DFT results

rSCAN predicts that a Sb-for-Si substitution (site 2 of 5) in GeSi5 (#12) (1 in 30) (remark: doubtful: it includes the strain energy of another functional's geometry) has an energy of substitution of 0.98 eV. MACE-MPA-0 (machine-learned potential) gives Sn substituting for In in InAl3C3 (P-6m2) (1 in 4) an energy of substitution of -0.31 eV. DFT (PBE) predicts that a Sb-for-S substitution (4-fold site) in Ag5PS4Cl2 (#38) (1 in 12) (remark: doubtful: it includes the strain energy of another functional's geometry) has an energy of substitution of 1.69 eV. DFT-LDA gives As substituting for Ge (site 1 of 2) in Si8C5Ge3 (P-4) (1 in 6) (remark: doubtful: it includes the strain energy of another functional's geometry) an energy of substitution of -0.16 eV. DFT (PBE) gives a Pb-for-Ti substitution in a sheet of Ti2Cl3Br3 (1 in 8) an energy of substitution of 1.45 eV. DFT (PBEsol) predicts that a Ge-for-As substitution in ZrCuSiAs (#129) (1 in 8) has an energy of substitution of 0.39 eV. DFT-LDA gives a B-for-Zn substitution (site 3 of 3) in Hg3Zn3S5Se (#156) (1 in 9) (remark: doubtful: it includes the strain energy of another functional's geometry) an energy of substitution of 2.70 eV. PET-OMat-S+D3(BJ) (machine-learned potential) gives a C-for-P substitution in Ga3PAs2 (#156) (1 in 4) an energy of substitution of 2.56 eV.